## AlAs2Ga (P3m1, trigonal), neutral aluminum vacancy (V_Al) (site 3 of 3), simulation box of 36 atoms
optB88-vdW results
calculated E_gap (HOMO-LUMO): 0.000 eV

## MoS2Te2W (P2/m, monoclinic), 2D sheet, 1-layer slab
SCAN+rVV10 results
calculated smallest direct gap: 1.634 eV

## Fe2Ni2PdPt (101) (P4/mmm, tetragonal), thickness t = 10.2 Å
DFT-LDA results
magnetization M: 1.30 μ_B/atom

## CaGaGeRh2 (I4mm, tetragonal), zinc substituting for gallium (Zn_Ga), 1 out of 5
r²SCAN results
density of states within about 0.4 eV of the Fermi energy: 0.396 states/eV per atom

## AlSe2Y3 (001) (Immm, orthorhombic), thickness t = 19.0 Å
GGA-PBEsol results
surface energy per unit area: 1.13 J/m²

## CrW3 (110) (Fm-3m, cubic), thickness t = 4.4 Å
r²SCAN results
⟨dNN⟩: 2.486 angstrom
vertical distance between the film's topmost and bottommost nuclei: 2.175 angstrom
minimum atomic pair distance r_min: 2.454 angstrom

## FeAl3Si2 (Pbcn), Bi substituting for Si, 1 in 8
GGA-PBEsol results
energy of substitution: 1.75 eV

## Ba4LaO12Ru3 (R-3m, rhombohedral), iron substituting for ruthenium (Fe_Ru) (site 1 of 2), 1 out of 6
r²SCAN results
remark: not the ground state; doubtful: the run may have ended in a false, metastable or unconverged electronic or spin state
energy of substitution: -0.99 eV

## Al3InP2Sb2 (C2, monoclinic)
r²SCAN results
average nearest-neighbor distance around Al (CN = 4): 2.528 angstrom

## CdSeTe4Zn4 (11-20) (R3m, rhombohedral), thickness t = 4.3 Å
DFT-LDA results
conduction band minimum below the vacuum level: 3.14 eV

## AgPd2Zr (110) (P4/mmm, tetragonal), thickness t = 7.3 Å
SevenNet-0 (machine-learned potential) results
surface energy per unit area: 1.04 J/m²

## KLiO (001) (Cmce, orthorhombic), thickness t = 9.6 Å
GW (G0W0 from PBE) results
calculated smallest direct gap: 4.022 eV

## As3In4Sb (I-42m, tetragonal), tin substituting for arsenic (Sn_As) (site 2 of 2), 1 out of 12
GGA-PBEsol results
energy of substitution: 1.03 eV

## Ca2IrPdZn (Imm2, orthorhombic)
r²SCAN results
a-axis lattice constant: 4.167 angstrom
unit-cell edge length b: 8.677 angstrom
length of lattice vector c: 5.718 angstrom
density: 7.136 g cm⁻³
⟨dNN⟩: 2.731 angstrom
minimum atomic pair distance r_min: 2.514 angstrom

## Sc2FeC2 (C2/m), Ru substituting for Fe, 1 in 6
BEEF-vdW results
density of states within about 0.4 eV of the Fermi energy: 0.570 states/eV per atom
degree of spin polarisation around EF: 5.43 %
total spin magnetic moment of the cell: 2.75 Bohr magnetons
maximum site-projected spin moment: 0.889 Bohr magnetons

## Ca2SSe3Sr4Te2 (C2/m, monoclinic)
GGA-PBEsol results
ΔH_mix relative to Ca6SSe3Te2 (C2/m) and Sr6SSe3Te2 (C2/m): 29.36 meV atom⁻¹
harmonic average of the effective mass of holes over crystal directions: 0.372 m₀

## AgAs4Cu3La2 (P-4m2, tetragonal), neutral interstitial oxygen atom (O_i), simulation box of 30 atoms
GGA-PBEsol results
density of states within about 0.4 eV of the Fermi energy: 0.233 states/eV per atom

## Cu4Ga6Y (P-6m2, hexagonal), silicon substituting for gallium (Si_Ga) (12-fold site), x_Si = 16.7%
r²SCAN results
a-axis lattice constant: 6.989 angstrom
length of lattice vector c: 3.923 angstrom
⟨dNN⟩ (dopant site, 12-fold coordination): 2.787 angstrom
atomic volume change ΔΩ/Ω0: -0.858 %

## Cd3Zr (Pm-3m, cubic), neutral cadmium-on-zirconium antisite (Cd_Zr), supercell of 32 atoms, under cadmium-rich conditions
GAM results
remark: doubtful: it includes the strain energy of another functional's geometry
formation energy E_f: 0.65 eV

## O6PoPtSr (P312, trigonal), neutral interstitial argon atom (Ar_i), simulation box of 27 atoms
r²SCAN results
calculated max. energy gap near EF: 1.140 eV
calculated E_gap (HOMO-LUMO): 1.140 eV

## Au3Ga4La2Mg (P-4m2, tetragonal), neutral lanthanum vacancy (V_La), simulation box of 30 atoms
r²SCAN results
avg. 1NN radial relaxation around the defect (+ outward, − inward): -0.015 angstrom
displacement d_max of the most displaced host atom: 0.084 angstrom

## Ni5GaSe2 (I4/mmm), sheet, 1 layer
optB86b-vdW results
work function φ: 4.91 eV

## Sc8As3PTe3 (R-3m)
r²SCAN results
density of states within about 0.4 eV of the Fermi energy: 0.540 states/eV per atom

## SeTe3W2 (Pmc21, orthorhombic), 2D sheet, 3-layer-thick film
DFT-LDA results
remark: doubtful
valence band maximum below the vacuum level: 4.52 eV